In₈IrLa₂ (P4/mmm, no. 123) (ε_[110] = -2%, uniaxial) was studied in PBEsol, where its density of states N(E) averaged over approximately EF ± 0.4 eV equals 0.398 states/eV per atom, its energy relative to the unstrained structure equals 3.126 meV atom⁻¹ and its applied uniaxial stress (σ > 0 for tension) equals -2.061 GPa.

Within LDA (VWN), Ag₆Al₂IrNi₃ (P3m1, no. 156) is found to have a density of states N(E) averaged over approximately EF ± 0.4 eV of 0.625 states/eV per atom.

Within MS2, W4IrRhAl6 (P-3m1) is found to have a density of states N(E) averaged over approximately EF ± 0.4 eV of 0.414 states/eV per atom.

VCrGaC (P3m1) (P3m1 order with 17% unlike pairs) was studied in r²SCAN, where its density of states N(E) averaged over approximately EF ± 0.4 eV equals 0.693 states/eV per atom and its total energy with respect to the P63mc-ordered phase equals -0.797 meV atom⁻¹.

ordered Sr₀.₂₅Ca₀.₇₅HfSb₂ (R-3m, no. 166) was studied in LAK, where its density of states N(E) averaged over approximately EF ± 0.4 eV equals 0.190 states/eV per atom.

AsS₄Sc₆ (Cmcm, no. 63) was studied in PBEsol, where its density of states N(E) averaged over approximately EF ± 0.4 eV equals 0.607 states/eV per atom.

Within PBEsol, Y6P2SbAs3 (Cm) is found to have a density of states N(E) averaged over approximately EF ± 0.4 eV of 0.163 states/eV per atom.

LuCo3CuC (P6/mmm) (+1.6% uniaxial strain along [0001], other dimensions held) was studied in r²SCAN, where its density of states N(E) averaged over approximately EF ± 0.4 eV equals 0.872 states/eV per atom, its energy relative to the unstrained structure equals 3.177 meV atom⁻¹ and its applied uniaxial stress (σ > 0 for tension) equals 5.611 GPa.